DFT (r2SCAN) gives Sn₃AuHf₅ in P6₃/mcm, #193 (without spin polarization) a bulk modulus B_0 of 129 GPa.
DFT (r2SCAN) gives CoFeSi in Pnma, #62 a bulk modulus B_0 of 187 GPa.
DFT (r2SCAN) predicts that Au₂Pt in P3̄m1, #164 has a bulk modulus B_0 of 191 GPa.
DFT (r2SCAN) predicts that Sc7Ge2Te2 in C2/m has a bulk modulus B_0 of 78 GPa.